Q: What does SG4 give for AgBaO2 (Cmmm)?
A: The DOS near E_F (about ±0.2 eV) is 0.455 states/eV per atom.